Computed values

With DFT (r2SCAN), we obtain for a neutral In vacancy (V_{In}) in ordered AgInTe0.5S1.5 in C2 (indium-rich environment) a formation enthalpy of 3.73 eV. With RPBE, we obtain for Pb3CuZr5 (10-10) in P6_3/mcm a CO adsorption energy (RPBE) of -2.097 eV. With DFT (r2SCAN), we obtain for Fe11Os5 in P4/mmm a bulk modulus B of 240 GPa. With the study of doping limits (r2SCAN, against HSE06's band edges), we obtain for AgPS in Pnma a CBM energy minus n-type Fermi-level pinning energy of 0.06 eV, a p-type pinning energy relative to the VBM of -0.71 eV and a lower of the n-type and p-type doping limits of -0.71 eV. Calculations on ThB12 (331) in Fm-3m with r2SCAN+rVV10 yield a work function φ of 3.74 eV. With r2SCAN+rVV10, we obtain for the H interstitial (H_{i}) in TaTe4 in P4/mcc a binding energy (BE) of one additional H atom of -0.60 eV, a relaxation volume Ω_rel of an interstitial hydrogen atom of 6.5 Å3 and a change in the cell's net magnetic moment due to a single hydrogen interstitial of 0.00 μ_B. With r2SCAN+rVV10, we obtain for ordered Sc0.25Ga0.75N5O14 (001) in I-4 (remark: may be polar) an E_surf of 0.24 J m-2. With derived from HSE06, and from the study of self-trapping (r2SCAN, with the carrier's self-interaction removed), with any spin-orbit correction, we obtain for Bi2Si3O9 in P63/m a calculated energy gap, corrected for any spin-orbit coupling, minus the depth of the self-trapped hole (STH) state measured from the VBM of 3.19 eV. Calculations on Cd2HgO3 in R-3m with G0W0@r2SCAN (with r2SCAN's spin-orbit coupling added) yield a calculated spin-orbit-corrected G0W0 minimum direct gap of 1.47 eV and a calculated E_g,dir − E_g (G0W0+SOC) of 0.15 eV. With r2SCAN+rVV10, we obtain for Al2InY2 in P4/mbm a magnetic moment of 0.00 Bohr magnetons per atom. With G0W0@r2SCAN, we obtain for Ga(SH)S in Pca21 a calculated G₀W₀ quasiparticle band gap of 4.15 eV. With DFT (r2SCAN), we obtain for LaYO4 in Cm a density ρ of 5.71 g/cc, an E_compound − E_competing phases of 29 meV/atom and a cohesive energy E_c of 6.38 eV atom⁻¹. Calculations on VHf3Sr24O32 in P4/mmm with HSEsol (remark: the magnetic order is undecided) yield a magnetic moment of 0.02 Bohr magnetons per atom. With the study of a defect (r2SCAN, against HSE06's band edges), we obtain for the Zn interstitial (Zn_{i}) in ordered Mg0.25Cd0.75O in P-43m an E_form (mid-gap Fermi level, growth conditions favoring the defect) of -0.85 eV and a ΔE_f of the interstitial (E_F at mid-gap, μ of the pure element) of -1.61 eV. Calculations on Cu2PtSc in Pmmn with DFT (r2SCAN) yield a bulk modulus B of 143 GPa. With DFT (r2SCAN), we obtain for the (112) surface of TiMo7 in P4/mmm a work function φ of 4.52 eV. Calculations on Al2AuMg28CuO32 in Cmmm with r2SCANh yield a mean atomic volume of 9.4 Å3/atom. With HSEsol, we obtain for MoBe8Sn4Si3P16 in I-4 a density ρ of 3.52 g/cc and an E_compound − E_competing phases of 106 meV/atom. Calculations on Zr2Mg in R-3m with DFT (r2SCAN) yield a formation energy from the elements of 0.04 eV atom⁻¹. With G0W0@r2SCAN, we obtain for BaSn3O4 in P-62c a calculated E_g,dir − E_g (G0W0, no excitonic effects) of 0.00 eV. With r2SCAN+rVV10, we obtain for RhNaSe2 in P-3m1 a magnetic moment of 0.00 Bohr magnetons per atom. Calculations on the O interstitial (O_{i}) in V5SiC2 in I4/mcm with DFT (LDA) yield a binding energy (BE) of one additional O atom of 1.96 eV, a relaxation volume Ω_rel of an interstitial oxygen atom of 7.9 Å3 and a change in the cell's net magnetic moment due to a single oxygen interstitial of 0.00 μ_B. With r2SCAN+rVV10, we obtain for PtHg7Tl16Te16 in P1 a calculated energy gap of 0.21 eV. Calculations on Sn3In8NiMg4As16 in I-4m2 with r2SCAN+rVV10 yield a magnetic moment of 0.00 Bohr magnetons per atom.